Formula, Space group, System, Functional, Calculated band gap [eV]
Ag2CuTaTe4, P-42m, -, evGW@r²SCAN, 2.12
yttrium(III) fluoride, Pm-3m, -, HSE06@PBE, 9.36
LiYbPb, -, "(11-20) thin film, about 10 Å thick", HSE06, 0.00
BaMnFeAs2, I-4m2, "(100) surface, 3.9 Å film", HSE06, 0.00